Simulation summary

Within r2SCAN, CuGaSnSe4 in I-4 is found to have a conduction-band density of states effective mass of 0.15 m_0, a m*$_{e}$ along the lightest axis of 0.15 m_0, a heaviest principal electron mass of 0.19 m_0, a CB to CB+1 separation ΔE at the CBM k-point of 1.53 eV, a DOS effective mass m$_{d}$* for holes of 1.88 m_0 and a hole effective mass in the lightest direction of 0.90 m_0.
Within r2SCAN, brizziite (sodium metaantimonate) is found to have a conduction-band density of states effective mass of 0.42 m_0, a m*$_{e}$ along the lightest axis of 0.37 m_0, a heaviest principal electron mass of 0.57 m_0, a CB to CB+1 separation ΔE at the CBM k-point of 3.31 eV, a DOS effective mass m$_{d}$* for holes of 20.85 m_0 and a hole effective mass in the lightest direction of 9.17 m_0.
rhombohedral ZrPI in R-3m was studied in r2SCAN, where its conduction-band density of states effective mass equals 3.04 m_0, its r2SCAN conduction-band effective mass in the lightest direction equals 0.76 m_0, its CB to CB+1 separation ΔE at the CBM k-point equals 0.00 eV, its DOS effective mass m$_{d}$* for holes equals 0.51 m_0, its hole effective mass in the lightest direction equals 0.51 m_0 and its maximum eigenvalue of the hole effective-mass tensor equals 0.71 m_0.
tetragonal Sr$_{2}$ZnO$_{2}$Br$_{2}$ in I4/mmm was studied in r²SCAN+rVV10, where its conduction-band density of states effective mass equals 0.40 m_0, its m*$_{e}$ along the lightest axis equals 0.32 m_0, its heaviest principal electron mass equals 0.73 m_0, its CB to CB+1 separation ΔE at the CBM k-point equals 1.39 eV, its DOS effective mass m$_{d}$* for holes equals 1.87 m_0 and its hole effective mass in the lightest direction equals 0.49 m_0.
Within r²SCAN+rVV10, PbGaI5 in I-4 is found to have a conduction-band density of states effective mass of 5.99 m_0, a m*$_{e}$ along the lightest axis of 0.81 m_0, a heaviest principal electron mass of 2.91 m_0, a CB to CB+1 separation ΔE at the CBM k-point of 0.55 eV, a DOS effective mass m$_{d}$* for holes of 3.09 m_0 and a hole effective mass in the lightest direction of 0.12 m_0.
orthorhombic rubidium metazirconate (Rb$_{2}$ZrO$_{3}$) in Cmcm was studied in r²SCAN+rVV10, where its conduction-band density of states effective mass equals 0.47 m_0, its m*$_{e}$ along the lightest axis equals 0.46 m_0, its heaviest principal electron mass equals 0.49 m_0, its CB to CB+1 separation ΔE at the CBM k-point equals 1.04 eV, its DOS effective mass m$_{d}$* for holes equals 3.44 m_0 and its hole effective mass in the lightest direction equals 1.16 m_0.
orthorhombic BaSiN$_{2}$ in Cmce was studied in r2SCAN, where its conduction-band density of states effective mass equals 2.48 m_0, its m*$_{e}$ along the lightest axis equals 0.80 m_0, its heaviest principal electron mass equals 1.14 m_0, its CB to CB+1 separation ΔE at the CBM k-point equals 0.36 eV, its DOS effective mass m$_{d}$* for holes equals 1.27 m_0 and its hole effective mass in the lightest direction equals 0.67 m_0.
Within r²SCAN+rVV10, tetragonal NaTlS in P4/nmm is found to have a conduction-band density of states effective mass of 0.73 m_0, a m*$_{e}$ along the lightest axis of 0.29 m_0, a heaviest principal electron mass of 0.30 m_0, a CB to CB+1 separation ΔE at the CBM k-point of 0.76 eV, a DOS effective mass m$_{d}$* for holes of 5.49 m_0 and a hole effective mass in the lightest direction of 0.99 m_0.
trigonal barium zinc niobium oxide (Ba$_{3}$ZnNb$_{2}$O$_{9}$) in P-3m1 was studied in r2SCAN, where its conduction-band density of states effective mass equals 1.16 m_0, its m*$_{e}$ along the lightest axis equals 1.03 m_0, its heaviest principal electron mass equals 1.78 m_0, its CB to CB+1 separation ΔE at the CBM k-point equals 0.16 eV, its DOS effective mass m$_{d}$* for holes equals 4.68 m_0 and its hole effective mass in the lightest direction equals 1.71 m_0.
Within r²SCAN+rVV10, orthorhombic TlSr$_{2}$BiS$_{4}$ in Cmmm is found to have a conduction-band density of states effective mass of 0.26 m_0, a m*$_{e}$ along the lightest axis of 0.14 m_0, a heaviest principal electron mass of 0.96 m_0, a CB to CB+1 separation ΔE at the CBM k-point of 0.67 eV, a DOS effective mass m$_{d}$* for holes of 0.19 m_0 and a hole effective mass in the lightest direction of 0.16 m_0.
rhombohedral MgMnI$_{4}$ in R-3m was studied in r²SCAN+rVV10, where its conduction-band density of states effective mass equals 4.33 m_0, its m*$_{e}$ along the lightest axis equals 0.96 m_0, its CB to CB+1 separation ΔE at the CBM k-point equals 0.31 eV, its DOS effective mass m$_{d}$* for holes equals 2.73 m_0, its hole effective mass in the lightest direction equals 0.92 m_0 and its energy separation between the highest and second-highest valence bands at the VBM k-point equals 0.46 eV.
Within r²SCAN+U, La2NiMnO6 in P21/c is found to have a conduction-band density of states effective mass of 1.09 m_0, a minimum energy separation to the next conduction band for states near the CBM of 0.00 eV, a m*$_{e}$ along the lightest axis of 1.09 m_0, a heaviest principal electron mass of 1.62 m_0, a CB to CB+1 separation ΔE at the CBM k-point of 1.40 eV and a DOS effective mass m$_{d}$* for holes of 1.48 m_0.
Within r²SCAN+rVV10, tetragonal Na$_{2}$SrSbH in P4$_{2}$/mmc is found to have a conduction-band density of states effective mass of 0.38 m_0, a m*$_{e}$ along the lightest axis of 0.32 m_0, a heaviest principal electron mass of 0.56 m_0, a CB to CB+1 separation ΔE at the CBM k-point of 0.81 eV, a DOS effective mass m$_{d}$* for holes of 1.22 m_0 and a hole effective mass in the lightest direction of 0.33 m_0.
Cs2GaSbCl6 in Fm-3m was studied in r²SCAN+rVV10, where its conduction-band density of states effective mass equals 0.98 m_0, its m*$_{e}$ along the lightest axis equals 0.35 m_0, its heaviest principal electron mass equals 0.35 m_0, its CB to CB+1 separation ΔE at the CBM k-point equals 0.00 eV, its DOS effective mass m$_{d}$* for holes equals 0.06 m_0 and its hole effective mass in the lightest direction equals 0.07 m_0.
NaCdP in P63/mmc was studied in r²SCAN+rVV10, where its conduction-band density of states effective mass equals 0.10 m_0, its m*$_{e}$ along the lightest axis equals 0.07 m_0, its heaviest principal electron mass equals 0.25 m_0, its CB to CB+1 separation ΔE at the CBM k-point equals 0.32 eV, its DOS effective mass m$_{d}$* for holes equals 0.93 m_0 and its hole effective mass in the lightest direction equals 0.28 m_0.
trigonal Mo$_{2}$CCl$_{2}$ in P-3m1 was studied in r²SCAN+D4, where its conduction-band density of states effective mass equals 5.89 m_0, its minimum energy separation to the next conduction band for states near the CBM equals 0.27 eV, its m*$_{e}$ along the lightest axis equals 1.29 m_0, its heaviest principal electron mass equals 1.73 m_0, its CB to CB+1 separation ΔE at the CBM k-point equals 0.43 eV and its DOS effective mass m$_{d}$* for holes equals 3.49 m_0.
Within r2SCAN, cubic Li$_{9}$NS$_{3}$ in Pm-3m is found to have a conduction-band density of states effective mass of 0.61 m_0, a m*$_{e}$ along the lightest axis of 0.39 m_0, a heaviest principal electron mass of 0.39 m_0, a CB to CB+1 separation ΔE at the CBM k-point of 0.00 eV, a DOS effective mass m$_{d}$* for holes of 5.31 m_0 and a hole effective mass in the lightest direction of 2.17 m_0.
orthorhombic HfSnS$_{3}$ in Pnma was studied in r²SCAN+rVV10, where its conduction-band density of states effective mass equals 2.02 m_0, its m*$_{e}$ along the lightest axis equals 0.25 m_0, its heaviest principal electron mass equals 9.08 m_0, its CB to CB+1 separation ΔE at the CBM k-point equals 0.10 eV, its DOS effective mass m$_{d}$* for holes equals 1.15 m_0 and its hole effective mass in the lightest direction equals 0.52 m_0.
Within r²SCAN+rVV10, trigonal magnesium thioindate (MgIn$_{2}$S$_{4}$) in P-3m1 is found to have a conduction-band density of states effective mass of 0.21 m_0, a m*$_{e}$ along the lightest axis of 0.20 m_0, a heaviest principal electron mass of 0.24 m_0, a CB to CB+1 separation ΔE at the CBM k-point of 0.97 eV, a DOS effective mass m$_{d}$* for holes of 8.64 m_0 and a hole effective mass in the lightest direction of 2.13 m_0.
Within r2SCAN, ZnGeN2 in I-42d is found to have a conduction-band density of states effective mass of 0.19 m_0, a m*$_{e}$ along the lightest axis of 0.19 m_0, a heaviest principal electron mass of 0.20 m_0, a CB to CB+1 separation ΔE at the CBM k-point of 1.61 eV, a DOS effective mass m$_{d}$* for holes of 0.94 m_0 and a hole effective mass in the lightest direction of 0.61 m_0.
defect chalcopyrite mercury selenogallate in I-4 was studied in r2SCAN, where its conduction-band density of states effective mass equals 0.15 m_0, its m*$_{e}$ along the lightest axis equals 0.13 m_0, its heaviest principal electron mass equals 0.21 m_0, its CB to CB+1 separation ΔE at the CBM k-point equals 1.78 eV, its DOS effective mass m$_{d}$* for holes equals 1.59 m_0 and its hole effective mass in the lightest direction equals 0.82 m_0.
Within r2SCAN, tetragonal indium orthoarsenate (InAsO$_{4}$) in I-4 is found to have a conduction-band density of states effective mass of 0.51 m_0, a m*$_{e}$ along the lightest axis of 0.50 m_0, a heaviest principal electron mass of 0.53 m_0, a CB to CB+1 separation ΔE at the CBM k-point of 5.00 eV, a DOS effective mass m$_{d}$* for holes of 22.18 m_0 and a hole effective mass in the lightest direction of 7.74 m_0.
Within r2SCAN, trigonal CaMgCdN$_{2}$ in P3m1 is found to have a conduction-band density of states effective mass of 0.16 m_0, a m*$_{e}$ along the lightest axis of 0.12 m_0, a heaviest principal electron mass of 0.19 m_0, a CB to CB+1 separation ΔE at the CBM k-point of 4.00 eV, a DOS effective mass m$_{d}$* for holes of 2.50 m_0 and a hole effective mass in the lightest direction of 1.32 m_0.
Pb2LuSbO6 in R3 was studied in r2SCAN, where its conduction-band density of states effective mass equals 0.92 m_0, its m*$_{e}$ along the lightest axis equals 0.40 m_0, its heaviest principal electron mass equals 0.46 m_0, its CB to CB+1 separation ΔE at the CBM k-point equals 1.33 eV, its DOS effective mass m$_{d}$* for holes equals 4.91 m_0 and its hole effective mass in the lightest direction equals 1.30 m_0.
Within r²SCAN+rVV10, cadmium germanium diphosphide chalcopyrite is found to have a conduction-band density of states effective mass of 0.11 m_0, a m*$_{e}$ along the lightest axis of 0.11 m_0, a heaviest principal electron mass of 0.13 m_0, a CB to CB+1 separation ΔE at the CBM k-point of 0.28 eV, a DOS effective mass m$_{d}$* for holes of 0.35 m_0 and a hole effective mass in the lightest direction of 0.22 m_0.
tetragonal ReAlSi in P4/nmm was studied in r²SCAN+rVV10, where its conduction-band density of states effective mass equals 1.58 m_0, its m*$_{e}$ along the lightest axis equals 0.32 m_0, its heaviest principal electron mass equals 0.76 m_0, its CB to CB+1 separation ΔE at the CBM k-point equals 1.89 eV, its DOS effective mass m$_{d}$* for holes equals 0.96 m_0 and its hole effective mass in the lightest direction equals 0.25 m_0.
orthorhombic lead monosulfide (PbS) in Cmcm was studied in r²SCAN+rVV10, where its conduction-band density of states effective mass equals 0.94 m_0, its m*$_{e}$ along the lightest axis equals 0.09 m_0, its heaviest principal electron mass equals 3.20 m_0, its CB to CB+1 separation ΔE at the CBM k-point equals 3.35 eV, its DOS effective mass m$_{d}$* for holes equals 0.61 m_0 and its hole effective mass in the lightest direction equals 0.18 m_0. Measurements on PbS (Fm-3m) find an electron mass of 0.1 m_e and a hole mass of 0.1 m_e.
rhombohedral LiMnBr$_{3}$ in R-3 was studied in r²SCAN+U, where its conduction-band density of states effective mass equals 8.47 m_0, its minimum energy separation to the next conduction band for states near the CBM equals 0.00 eV, its m*$_{e}$ along the lightest axis equals 2.56 m_0, its CB to CB+1 separation ΔE at the CBM k-point equals 0.16 eV, its DOS effective mass m$_{d}$* for holes equals 9.89 m_0 and its closest approach in energy of the top valence band to the next lower band around the VBM equals 0.00 eV.
Within r²SCAN+D4, MoO3 in I4mm is found to have a conduction-band density of states effective mass of 1.29 m_0, a minimum energy separation to the next conduction band for states near the CBM of 3.73 eV, a m*$_{e}$ along the lightest axis of 0.18 m_0, a CB to CB+1 separation ΔE at the CBM k-point of 4.02 eV, a DOS effective mass m$_{d}$* for holes of 4.46 m_0 and a closest approach in energy of the top valence band to the next lower band around the VBM of 1.32 eV.
CuZnSn3P5 in C2 was studied in r²SCAN+rVV10, where its conduction-band density of states effective mass equals 0.07 m_0, its m*$_{e}$ along the lightest axis equals 0.07 m_0, its heaviest principal electron mass equals 0.09 m_0, its CB to CB+1 separation ΔE at the CBM k-point equals 0.44 eV, its DOS effective mass m$_{d}$* for holes equals 0.58 m_0 and its hole effective mass in the lightest direction equals 0.15 m_0.
Within r2SCAN, delafossite CuGaO2 in R-3m is found to have a conduction-band density of states effective mass of 0.50 m_0, a m*$_{e}$ along the lightest axis of 0.40 m_0, a heaviest principal electron mass of 0.57 m_0, a CB to CB+1 separation ΔE at the CBM k-point of 4.21 eV, a DOS effective mass m$_{d}$* for holes of 14.13 m_0 and a hole effective mass in the lightest direction of 1.60 m_0.
Bi2CdS4 in C2/m was studied in r²SCAN+D4, where its conduction-band density of states effective mass equals 0.57 m_0, its minimum energy separation to the next conduction band for states near the CBM equals 0.12 eV, its m*$_{e}$ along the lightest axis equals 0.19 m_0, its heaviest principal electron mass equals 0.92 m_0, its CB to CB+1 separation ΔE at the CBM k-point equals 0.33 eV and its DOS effective mass m$_{d}$* for holes equals 2.68 m_0.